DFT results

Within DD-PBE0 on HSE06 geometries, Ti on Al's site next to Zn on Al's site in wurtzite AlN in P63mc (charge +1, spin 1/2, about Cs symmetry, nucleus: Al with 4 N at 1.87 to 1.91 Å, 1.91 Å from the atom with the most spin) (remark: the isotropic part lacks core polarization) is found to have a ²⁷Al Fermi contact coupling A_iso of -24.4 MHz and a b(²⁷Al) = (A_∥ − A_iso)/2 of 1.28 MHz.
Within HSE06 hybrid DFT, the La–C complex (La_{Al}–C_{O}) in corundum (aluminium oxide) (charge -1, spin 1/2, about C1 symmetry, nucleus: Al with 5 O at 1.88 to 2.06 Å and 1 C at 1.89 Å, 1.89 Å from the atom with the most spin) (remark: the isotropic part lacks core polarization) is found to have a ²⁷Al Fermi contact coupling A_iso of -39.1 MHz and a b(²⁷Al) = (A_∥ − A_iso)/2 of 1.86 MHz.